Simulation summary

DFT (PBE) predicts that In8CdFe (C222, #21) has a magnetic moment of 0.17 Bohr magnetons per atom. DFT-LDA gives Mn3Cd2MgTe6 (P4/mmm, #123) (at 3 GPa) a magnetic moment of 1.12 Bohr magnetons per atom. DFT (PBE) gives PrTiO3 (R-3c) a magnetic moment of 0.50 Bohr magnetons per atom. Experiment gives PrTiO3 (phase not stated) a saturation moment per atom of 0.1 μB (4.2 K, net moment of non-collinear magnetic structure, magnetization). DFT (PBEsol) predicts that VTaSe5 (I4mm, #107) (on the lattice of TaNbSe5) has a magnetic moment of 0.13 Bohr magnetons per atom.